Calculations on the reaction Ru(chd)(CO)3 → Ru(chd)(CO)2* + CO* (Ru(chd)(CO)3 = tricarbonyl(1,3-cyclohexadiene)ruthenium) at a full inhibitor layer of pyridine (bound by pyridine → C5H4N* + ½ H2; 4.5 per nm²) on pristine TiN(100) (supercell area 1.78 nm², p_gas = 10 Pa) with transition-state theory on rev-vdW-DF2//r²SCAN+rVV10 (remark: not checked against measurements; a by-product's leaving isn't counted; a higher saddle may lie on the way; from a constrained structure, not a true saddle; its electronic state is in doubt; the product can fall back, so it assumes a further step that takes 1 s; with estimated vibrations) yield a log10(net TOF / s⁻¹) at 150 °C, without competing reactions of -29.0, a log10(net TOF / s⁻¹) at 250 °C, without competing reactions of -26.4 and a log10(net TOF / s⁻¹) at 350 °C, without competing reactions of -24.6.